- InAl3P4 (P-43m), interstitial Si, an ordered alloy: HSE06 (remark: the guest may have taken a host atom's site) shortest Si–P separation, defect charge +4 2.25 Å, shortest Si–P separation, defect charge 0 2.27 Å